PW91 run on GaS, Cd dopant on a Ga site (Cd_{Ga}) in a sheet, 1 in 18 (remark: doubtful) finished: electron affinity = 5.73 eV
DFT (PBEsol) run on CaCd2As2 (space group P-3m1), (11-20) surface, 6.6 Å film finished: electron affinity = 4.18 eV
HSE06@PBE run on GaAlN2 (space group #31), (100) face, 4.8 Å film finished: electron affinity = 3.59 eV
DFT (PBE) run on BN, Si substituting for B in a sheet, 1 in 16 (remark: doubtful) finished: electron affinity = 2.91 eV
DFT (r2SCAN) run on AlBN2 (space group #156), (11-20) face, 4.3 Å film finished: electron affinity = 2.77 eV
DFT (PBE) run on zinc-blende BP (space group F-43m), (110) surface, 8.0 Å film finished: electron affinity = 5.13 eV
hybrid DFT (HSE06) run on BiPTa2O4S4 (space group #8), 2D form, 2 layers (remark: doubtful) finished: electron affinity = 3.67 eV
DFT (PBEsol) run on In2Ga2Te3Se, sheet (remark: doubtful) finished: electron affinity = 3.81 eV
DFT (LDA) run on Li2ZrF6 (space group #162), (10-10) face, 8.6 Å film finished: electron affinity = 2.18 eV
DFT (PBEsol) run on wurtzite InP (space group #186), (10-10) face, 7.2 Å film finished: electron affinity = 4.01 eV; vs experiment: InP (F-43m): electron affinity 4.4 eV (300 K)
optB88-vdW run on GaAlNAs (space group #156), (11-20) face, 7.1 Å film finished: electron affinity = 4.76 eV
DFT (r2SCAN) run on SnGe3 (space group #156), (11-20) face, 8.3 Å film, hydrogen-capped finished: electron affinity = 3.39 eV
r²SCAN+D3(BJ) run on KYS2 (space group #166), (11-20) face, 10.1 Å film finished: electron affinity = 2.26 eV
DFT (PBE) run on Ca2VN3 (space group #15), (001) face, 17.2 Å film finished: electron affinity = 2.95 eV
HSE06@PBE run on MgCdTe2 (space group #160), (11-20) face, 6.9 Å film finished: electron affinity = 3.33 eV
PW91 run on BiSbSeTe2, sheet finished: electron affinity = 4.56 eV